[harmonic transition-state theory on r2SCAN+rVV10//rev-vdW-DF2] decomposition of Al(CH₃)ClI* to AlClI* + CH₃* on D0₂₃-structured (I4/mmm) ZrAl₃(110) with Al termination (remark: the same calculation in rev-vdW-DF2 missed its lab check on barriers): 200 °C forward rate constant, log10(k/s⁻¹) = 9.8, 300 °C forward rate constant, log10(k/s⁻¹) = 10.2, 400 °C forward rate constant, log10(k/s⁻¹) = 10.5, log10 of the reverse rate constant in s⁻¹ at 300 °C, per site at unit coverages = 12.0, log10 of the probability of reaction per surface impingement from the gas at 300 °C = 0.0
[HSE06-D3(BJ)//r2SCAN+rVV10] α-cristobalite SiO2(101) with 4.9 Si-CH3 per nm², etch step (*O)3Si(CH3) + HF(g) + HF(g) → (*O)2SiF(CH3) + *OH + HF(g) (HF breaking the Si-O back bond, with a second HF as the proton's relay), 1.63 nm² cell (remark: the saddle covers only a later part of the step): calculated thin-slab energy gap at the reaction saddle point, taking surface states into account = 7.31 eV
[harmonic transition-state theory on optB88-vdW//rev-vdW-DF2] Ru(c-CCHCHCHCH)* → Ru* + c-CCHCHCHCH* on Ru(0001) (remark: the same calculation in rev-vdW-DF2 missed its lab check on barriers; an adsorbate's ring lies on the surface, and has nearly left its metal): 200 °C forward rate constant, log10(k/s⁻¹) = 5.2, 300 °C forward rate constant, log10(k/s⁻¹) = 6.6, 400 °C forward rate constant, log10(k/s⁻¹) = 7.6
[LC-ωPBE-D3(BJ)/SMD//B3LYP-D4] wet-etch step in which aqueous H₃PO₄ breaks the Sn-O bond of Sn(OH)₃-OIn(OH)₂(H₂O) (cluster model of an IGZO- or ITO-type oxide of In, Ga, Zn or Sn), extra explicit H2O: 3, etchant: 1 mol/L, path: alternative to lowest found, mechanism: metal binds incoming group first (remark: this method missed its lab check; the metal has fewer neighbors than in many solids, so may react far more easily than its film; the metal may hold too few waters; ωB97M-V's barriers on metals are below measured ones; forms with a further bridge, which can be much lower, were left out): Gibbs energy of activation at 25 °C taken as the largest increase from the reactants or any preceding minimum = 62.5 kJ/mol
[r2SCAN] amorphous oxide of In and Zn in the atomic ratio 1:3, O atom (neighbours Zn at 1.91 Å (which has 4 O), Zn at 1.98 Å (4 O), Zn at 2.01 Å (4 O), Zn at 2.20 Å (4 O); 2.67 Å from the defect) at interstitial H (charge -1; as H on metal; nearest metals Zn at 1.6 Å, Zn at 2.4 Å, Zn at 2.4 Å, Zn at 2.7 Å and Zn at 3.2 Å) (remark: such values missed their lab check; a learned potential made the glass; usually not the lowest form at this charge; includes a lasting rearrangement of the glass): C_Q(¹⁷O) = -2.00 MHz, EFG asymmetry parameter η = 0.28
[r2SCAN+rVV10] SiH(NMe2)3 adsorbed on GaN(0001), with NH2 on three in four of the top Ga atoms and NH3 on the rest, non-dissociative adsorption, θ = 0.95 nm⁻² (remark: not checked against measurements; the slab has an unscreened polarization field): adsorption energy (negative if bound) = -0.63 eV
[r2SCAN] trivalent silicon defect bonded to three oxygen atoms near the SiO₂/Si(001) interface in model 3, 3.6 Å into the amorphous SiO2 from interface 2, total charge 0, reaction: Si-H + HCl → Si-Cl + H2 (remark: one path at one site in one model; not checked against measurements): E(initial) w.r.t. isolated passivated site (q = 0) + gas-phase HCl = -0.08 eV, transition state (TS) energy with the non-interacting neutral passivated defect and HCl gas molecule as the reference = 1.50 eV, energy of the final state with respect to the neutral passivated site alone and a free HCl molecule = -0.57 eV, reaction energy from isolated reactants to isolated products = -0.87 eV
[RPBE ΔSCF on r2SCAN+rVV10 geometries] bare Pd(111) slab, C atom (in C6H14NSi; bonded to H, N and 2 C; one of 2 alike) of reacted SiH3(NiPr2) (split into C6H14NSi (on Pd) and 3 × H (on Pd)), adsorbed at a surface density of 0.95 × 10¹⁴ per cm² (remark: not checked against measurements; other products may be lower; the hole is probably overscreened in this small cell; a charge-transfer final state, so the main line may lie higher): core-level C 1s binding-energy shift (relative to C bonded to H, N and 2 C in gaseous SiH3(NiPr2), after adding the adsorbate-free surface's work function) = -0.35 eV
[r2SCAN] m-hafnium dioxide, silicon on the hafnium site paired with a vacant oxygen site (SiHf–VO), O site surrounded by 3 Hf atoms averaging 2.08 Å away, m_tot(q = 0) = 0 μB, m_tot(q = -1) = 1 μB (remark: this method missed its lab check): acceptor level (0/1−) above Ev = 3.68 eV, acceptor level (0/1−) below Ec = 0.91 eV
[r2SCAN] cubic BAs (space group F-43m), Si on B's site next to Si on B's site, in its lowest form at each charge (remark: the pair may not be bound; not checked against measurements): charge-state +1 relaxation volume, Fermi level pinned to the valence band edge = 27.3 Å³, Ω_rel for q = +1 with EF at the conduction-band minimum = 26.1 Å³, min. slope of formation energy vs. (001) biaxial tensile strain across orientational variants of the defect, q = +1, EF = VBM = -385 meV/%, largest (most positive) strain derivative of the formation energy among defect orientations, (001) biaxial tension, charge state +1, Fermi level at the valence band maximum = -336 meV/%, lowest slope of formation energy vs. tensile strain among defect orientations, uniaxial stress along [110], charge +1, Fermi level at the valence band maximum = -196 meV/%, max ∂E_form/∂ε for [110] uniaxial stress, tension positive, maximum taken over orientations, charge state q = +1, εF = VBM = -134 meV/%
[r2SCAN] cubic boron nitride (space group F-43m, cubic), carbon on the nitrogen site paired with an interstitial hydrogen atom (C(N)–Hᵢ), charge 0, Cs symmetry, local vibrational mode: the highest of 2, mainly a stretch of C-H: harmonic frequency shift on replacing the defect's hydrogen with deuterium = -855.1 cm^-1, harmonic frequency ratio r = ω(H)/ω(D) for deuterium substitution of the defect's hydrogen = 1.360, ¹²C→¹³C isotope shift of the harmonic frequency for the defect's C atom = -9.2 cm^-1
[r2SCAN molecular dynamics] H-passivated Si(100)-2×1 (one H on every dimer atom) after an uptake of 5.1 HCl/nm², recoil ejection of Cl from the surface, topmost Cl, bonded to 1 surface Si atom, initial velocity along the outward normal, 1.18 nm² supercell, T = 0 K (remark: this method missed its lab check on differences between elements' cohesive energies): recoil threshold Eth, Cl removed as Cl₃Si = 4.49 eV
[ωB97M-V//ωB97X-D3(BJ)] gas-phase dissociation Ru(CO)(tBu-dad)⁻ → Ru(CO) + tBu-dad⁻, tBu-dad: 1,4-di-tert-butyl-1,4-diazabutadiene (remark: not checked against measurements): D(0 K) = 3.23 eV
[LAK on r2SCAN geometries] amorphous oxide of Ga and Zn in the atomic ratio 5:1, Ga atom (bonded to 4 O at 1.84 to 1.89 Å), defect-free, melt-quenched sample 4 (remark: such values missed their lab check; a learned potential made the glass): nuclear quadrupole coupling constant C_Q of ⁷¹Ga = 12.2 MHz
[r2SCAN] amorphous In-Ga-Zn-O (In:Ga:Zn = 1:3:6), hydroxyl's H at interstitial H (charge +1) (remark: such values missed their lab check, which had only other elements; a learned potential made the glass; some sites aren't minima in HSE06; some sites include a lasting rearrangement of the glass): ²H nuclear quadrupole coupling constant C_Q for H on O coordinated to 1 In and 1 Zn (mean absolute value, 3 sites) = 0.260 MHz, ²H nuclear quadrupole coupling constant C_Q for H on O coordinated to 1 In and 2 Zn (mean absolute value, 6 sites) = 0.218 MHz, mean absolute value of C_Q(H-2) over the 8 sites where its O neighbour is bonded to 3 Zn = 0.214 MHz
[rev-vdW-DF2] surface AlH(CH₃)₂ splitting into AlH(CH₃) and CH₃, all adsorbed, on Al/Co-terminated CoAl(110) precovered with 6.6 Cl per nm², periodic surface cell of 0.91 square nanometres (remark: the barrier may be too high, as the path starts above the reactants' lowest state; further bonds break past the saddle): transition-state Al–C bond length for the bond being broken = 2.61 Å, TS imaginary mode frequency with a frozen slab (absolute value) = 34 cm^-1, net Bader charge of the adsorbate at the transition state = 0.29 e, ΔE_ZPE‡ for the forward reaction = -0.04 eV
[r2SCAN+rVV10] fluorinated (111) surface of cubic bixbyite In₂O₃, 3.4 F atoms/nm², ligand transfer F* + AlCl(CH3)2 → CH3* + AlFCl(CH3), which hands CH3 to a top In atom (originally bonded to 3 O and 3 F; already with 2 CH3 in place of as many F; already 2.7 Å from its original site), in-plane supercell area: 1.78 nm2 (remark: this method missed its lab check on barriers; the barrier may be largely the molecule's release from another site): apparent activation barrier relative to the separated reactants = -0.93 eV
[transition-state theory on r2SCAN+rVV10] hydroxylated β-Ga₂O₃(010) with 5.8 terminal and 5.8 bridging OH/nm², reaction OH* + NH3 → NH2* + H2O (surface group's replacement), 1.37 nm² simulation cell (remark: not checked against measurements; the barrier may be largely the molecule's release from another site; the products lie above the transition state): base-10 logarithm of the per-site rate (s⁻¹, per free site) of barrier crossing from the gas at 1 Torr and 300 °C = 3.0, base-10 logarithm of the per-site rate (s⁻¹, per free site) of barrier crossing from the gas at 1 Torr and 400 °C = 2.9, common logarithm of the rate constant in s⁻¹ for the adsorbed reactant to cross the barrier at 100 °C = -0.3, common logarithm of the rate constant in s⁻¹ for the adsorbed reactant to cross the barrier at 200 °C = 2.5, common logarithm of the rate constant in s⁻¹ for the adsorbed reactant to cross the barrier at 300 °C = 4.4, common logarithm of the rate constant in s⁻¹ for the adsorbed reactant to cross the barrier at 400 °C = 5.7
[RPBE on r2SCAN geometries] cubic trinickel silicide (space group Pm-3m, cubic), vacancy-mediated migration of scandium, from substitutional Sc on the Ni sublattice plus an Ni vacancy, the most stable pair having Sc on an Si site (remark: not checked against measurements; an upper bound; activation energies built on it missed their lab check): migration energy for three-dimensional diffusion = 1.11 eV, E_saddle,max (solute hops) − E_min (solute–vacancy pair) = 0.02 eV
[HSE06] diamond-cubic Ge (space group Fd-3m), Al on Ge's site next to interstitial O, at the measured lattice, charge -1, Cs symmetry: Al-O bond distance at the defect in the 64-site cell with one k-point = 1.693 Å
[r2SCAN with semicore states] amorphous oxide of In and Zn in the atomic ratio 1:1, O atom (bonded to 2 In and 2 Zn at 1.92 to 2.27 Å) (the lower in coupling of 2 such), defect-free, melt-quenched sample 7 (remark: such values missed their lab check; a learned potential made the glass): C_Q(¹⁷O) = 1.83 MHz
[HSE06 on r2SCAN geometries] amorphous In-Ga oxide (In:Ga = 1:5), O atom (bonded to 1 In and 2 Ga; 3.87 Å from the defect) at an O vacancy with two H 4.0 and 5.8 Å away (charge +2; as one H on metal and a hydroxyl; the missing O was bonded to 3 Ga; the metals nearest to the vacant site are Ga at 2.1 Å, Ga at 2.2 Å, Ga at 2.6 Å, Ga at 2.8 Å and Ga at 3.0 Å) (remark: such values missed their lab check; a learned potential made the glass; includes a lasting rearrangement of the glass): C_Q(¹⁷O) = 6.09 MHz
[HISS] V_O defect in amorphous InGaZnO₄ generated with a cooling rate of 3 K/ps, 168-atom model no. 1 (remark: a learned potential made the glass; not checked against measurements): long-range migration enthalpy Em from the ground-state site, q = +2 = 1.64 eV
[PBE0-D3(BJ)//ωB97X-D3(BJ)] reactant complex of the gas-phase oxidative addition Ru(Me-amd)2(CO) + CH3OH → RuH(Me-amd)2(CH3O)(CO), singlet; Me-amd: N,N'-dimethylacetamidinate (remark: not checked against measurements): enthalpy minus the summed enthalpies of the isolated reactants, all at 298 K = -75.2 kJ/mol